When the tin silicide Sn7Si5 (P3m1) is calculated with DFT-PBE, the density of states N(E) averaged over approximately E_F ± 0.4 eV is 0.188 states/eV per atom.